{"compound": "Fe2Sn", "space_group": "P-3m1, #164", "method": "r²SCAN", "DOS near EF (about ±0.2 eV) [states/eV per atom]": 0.754, "electron spin polarization in an energy window around EF [%]": -62.04, "largest atomic spin magnetic moment [μB]": 2.931}
{"compound": "Pb4Bi2O", "space_group": "I4/mmm", "method": "SCAN", "DOS near EF (about ±0.2 eV) [states/eV per atom]": 0.213}